Simulation summary

DFT (PBEsol) predicts that NiB [Cmcm] (+2% biaxial strain in the (001) plane) has a lowest q = 0 optical phonon frequency ν_opt (minus sign if imaginary) of 200.6 cm-1, an electron-phonon coupling strength λ of 0.232 and an electron mean free path (EMFP) at 300 K of 11.07 nm.
DFT (PBEsol) predicts that titanium tantalum nitride (TiTa2N3) [P-6m2, #187] has a c-axis resistivity–mean free path product of 94.04 10⁻¹⁶ Ω m².